LiSrP [P63/mmc], neutral P interstitial, 24-atom cell by HSE06 hybrid DFT -> calculated max. energy gap near E_F 1.551 eV, calculated highest occupied to lowest unoccupied eigenvalue gap 0.000 eV
(010) BaIrO5 surface [P-1, No. 2], 11.6 Å thin film by r2SCAN meta-GGA -> DOS near E_F (about ±0.2 eV) 0.577 states/eV per atom
Ta3W2Mo [Cmmm, No. 65], neutral missing tungsten atom (site 3 of 3), relative to the pure elements, supercell of 36 atoms by DFT (PBEsol) -> formation energy 3.36 eV
Pd4Ni [I4/m] by SevenNet-l3i5 (machine-learned potential) -> atomic volume 14.6 Å3/atom
Li4CuNBr2 [Immm, No. 71] by WC -> CBM effective mass 0.37 m0
Bi2Te3-type indium(III) telluride, iodine dopant on a tellurium site (6-fold site), on 1 of 21 sublattice sites by r2SCAN meta-GGA (remark: doubtful: the result may owe much to the strain of another method's geometry) -> DOS near E_F (about ±0.4 eV) 0.163 states/eV per atom
AuZnGe [F-43m, No. 216] by DFT (PBEsol) -> DOS near E_F (about ±0.2 eV) 0.284 states/eV per atom, Fermi velocity averaged over the Fermi surface 10.64 10⁵ m/s, Voigt–Reuss–Hill shear modulus 14.65 GPa, modulus of elasticity (Hill average) 41.89 GPa, elastic stiffness coefficient c11 110.1 GPa, elastic stiffness coefficient c12 94.23 GPa
AgNi5Te8 [I-4m2, No. 119], neutral missing nickel atom (6-fold site), relative to the pure elements, supercell of 28 atoms by DFT (PBEsol) -> formation energy 1.27 eV
(110) RbPS3 surface [Immm, No. 71], 5.4 Å thin film by r2SCAN meta-GGA -> specific surface energy 0.09 J/m²
PtN2 [Pa-3], Se substituting for Pt, 1 in 16 by HSE06 hybrid DFT -> calculated max. energy gap near E_F 1.591 eV, calculated highest occupied to lowest unoccupied eigenvalue gap 1.591 eV
K2BeGeCl6 [R3, No. 146] by r2SCAN meta-GGA -> bulk modulus K 9 GPa
Mg2PdAl [P63/mmc], (0001) surface, 4.3 Å film by EAM (force field) -> specific surface energy 0.56 J/m²
Ni4AuIn [F-43m], neutral Ni-on-In antisite, 24-atom cell, from the pure elements by PET-OMat-S (machine-learned potential) (remark: not the ground state) -> formation energy 1.07 eV
(110) MgRh3In2 surface [P4/mmm, No. 123], 6.7 Å thin film by DFT (PBEsol) -> specific surface energy 1.62 J/m²
SrMgCu2Si2 [P-3m1, No. 164], neutral antisite copper on the magnesium sublattice, 24-site supercell by r2SCAN meta-GGA -> DOS near E_F (about ±0.4 eV) 0.392 states/eV per atom
ordered CaAl0.5Ga3.5 [C222, No. 21] by MS-PBEl (remark: doubtful: it includes the strain energy of another functional's geometry) -> formation enthalpy -0.37 eV per atom
SrMoO4 [C2/c], Zr substituting for Mo, 1 in 4 by r2SCAN meta-GGA -> calculated max. energy gap near E_F 2.906 eV, calculated highest occupied to lowest unoccupied eigenvalue gap 0.444 eV
Ta2NbVO10 [P-4m2, No. 115] by HSE06 hybrid DFT -> calculated band gap 3.57 eV
(010) Pd5Ag surface [Cmmm, No. 65], 17.6 Å thin film by rev-vdW-DF2 -> E_vac − E_F 5.20 eV
(110) YScAgZn surface [F-43m, No. 216], 7.3 Å thin film by AM05 (remark: doubtful: it includes the strain energy of another functional's geometry) -> specific surface energy 1.37 J/m²
strontium nickelate [R-3m, No. 166] by HSE06 hybrid DFT -> DOS near E_F (about ±0.4 eV) 0.282 states/eV per atom, largest single-site spin moment (m_max) 1.025 μ_B
Ge2BiInTe5 [P3m1] by r2SCAN meta-GGA -> DOS near E_F (about ±0.4 eV) 0.274 states/eV per atom
magnesium silicide [P-62m, No. 189], neutral missing silicon atom (site 1 of 2), 54-atom host supercell, Mg-rich regime by PET-MAD-S 1.6 (machine-learned potential) -> formation energy 1.33 eV
WMoS2Te2 [Pm], sheet, 3 layers by HSE06 hybrid DFT (remark: doubtful) -> electron affinity (EA) 4.94 eV
Ba5AgZn4 [P4/mmm, No. 123] by r2SCAN meta-GGA -> atomic volume 34.0 Å3/atom
stannite Cu2HgSnSe4 [I-42m, No. 121], ruthenium dopant on a copper site, on 1 of 8 sublattice sites by r2SCAN meta-GGA -> energy of substitution 2.20 eV
(100) titanium monosilicide surface [Cmmm, No. 65], 5.4 Å thin film by rVV10 -> specific surface energy 1.75 J/m²
ZrTi2Sn2Se10, sheet by HSE06 hybrid DFT -> calculated max. energy gap near E_F 0.993 eV, calculated highest occupied to lowest unoccupied eigenvalue gap 0.993 eV
SrSnS2 [Pmn21], (100) surface, 4.1 Å film by HSE06 hybrid DFT -> calculated band gap 2.64 eV
(010) Ru3CoNi2 surface [Cm, No. 8], 3.9 Å thin film by PBEsol+DMFT -> largest persistent d-electron local moment in the paramagnet 1.316 μ_B, instantaneous d-shell moment (maximum over sites) 1.802 μ_B, quasiparticle mass enhancement 2.114
Rh3CoRu3Ti [Pmm2] by DFT (PBEsol) -> mean separation ⟨d⟩ between ruthenium and its 12 closest neighbors 2.661 Å
(110) TaCuZn2 surface [P4/mmm, No. 123], 5.9 Å thin film by MS1 -> DOS near E_F (about ±0.2 eV) 0.539 states/eV per atom